First-principles data

crystal	symmetry	system	theory	result
Al$_{4}$Rh$_{2}$Fe	I4/mmm	-	r2SCAN	mass per unit volume 6.220 g/cm^3; average nearest-neighbor distance ⟨d$_{NN}$⟩ 2.521 Å; unit cell dimension a 5.801 Å; lattice parameter c 5.863 Å; ⟨d⟩ from the Rh site to its 8 NNs 2.521 Å
HfSn$_{2}$S$_{6}$	-	freestanding sheet, on the lattice of Sn2PtS6	HSEsol	E$_{vac}$ − E$_{VBM}$ 7.24 eV
B$_{2}$NP	Pmn2$_{1}$	-	PBEsol	bulk modulus K 228 GPa
CuNiCo$_{4}$	P3m1	-	PBEsol	heat of formation 0.05 eV/atom